Calculated properties

r2SCAN+rVV10 run on tetragonal Ag2HgSnTe4 (I-4) finished: shear elastic modulus = 13 GPa, Young's modulus = 35 GPa
DFT-r2SCAN run on monoclinic Sr2Al (C2/m) finished: √⟨v_F²⟩ = 2.90 10⁵ m/s, ωp,a = 1.91 eV, plasma frequency for light polarized along b = 2.60 eV, c-axis plasma frequency = 2.00 eV, ħω_p,max − ħω_p,min (r²SCAN) = 0.70 eV
DFT-r2SCAN run on orthorhombic cyanogen (C2N2) (Pbca), (010) surface finished: surface formation energy = 0.05 J m⁻²
r2SCANh run on monoclinic LaMoO4 (P21/c) (remark: without LO-TO splitting) finished: top zone-centre optical mode = 860 cm^-1
r2SCAN+rVV10 run on wurtzite cadmium telluride (10-10) surface finished: surface formation energy = 0.33 J m⁻²
DFT-r2SCAN run on orthorhombic HfIrCu (Cmcm) finished: intraband plasma energy at the r2SCAN level = 4.26 eV, ρ(300 K) for 8 nm × 8 nm wire from r2SCAN = 34.3 uOhm cm, r2SCAN electron-phonon resistivity at 77 K in the Ziman approximation = 4.39 uOhm cm, Drude mean free time of electrons at room temperature from the r2SCAN functional = 11.6 fs, r2SCAN relative temperature coefficient of the electron-phonon resistivity, d(ln ρ)/dT, at room temperature = 0.350 % per K, resistivity anisotropy ρ_max/ρ_min = 1.40
Boltzmann equation in r2SCAN, with Ba's mass set to 27 run on hexagonal BaSr2Y6O12 (P-6), temperature: 300, mass of: Ba, mass: 27.0 finished: wave-like tunneling fraction of the lattice thermal conductivity at room temperature from the Boltzmann transport equation in r2SCAN with the mass of one element altered = 17.63 %, Γ_4ph/Γ_total of heat-carrying phonons at room temperature (r2SCAN, BTE, mass of one element changed) = 8.3 %, mean free path Λ50 at which the normalized cumulative κ_lat reaches 0.5 (r²SCAN BTE, one element's mass modified, T = 300 K) = 9.5 nm, κph,a (300 K, r2SCAN BTE, modified mass for one atomic species) = 2.17 W m-1 K-1, κl,b (300 K, BTE, r2SCAN, mass substitution on one element) = 2.17 W m-1 K-1, lattice thermal conductivity along the c axis at room temperature (BTE, r2SCAN, one element's mass modified) = 6.17 W m-1 K-1
DFT-r2SCAN run on monoclinic ZnSb4O9 (P2/c) finished: magnetic moment per atom = 0.00 Bohr magnetons per atom